compound; system; theory; remark; Zn 1s binding energy shift without final-state effects, relative to the Zn average in the defect-free film [eV]; change in the atom's initial-state Zn 1s binding energy on introducing the defect [eV]
a-InGaZnO4 model prepared by cooling at 3 K/ps; "Zn atom (bonded to 4 O; 2.71 Å from the defect) at interstitial H (charge +1; as a hydroxyl; nearest metals Ga at 2.4 Å, In at 2.6 Å, Zn at 2.7 Å, Zn at 2.7 Å and Ga at 2.9 Å)"; r2SCAN meta-GGA; "not checked against measurements; a learned potential made the glass; without the cell's charged background, about 0.2 eV higher per unit of positive charge; with the core hole its sign may differ"; -0.24; -0.19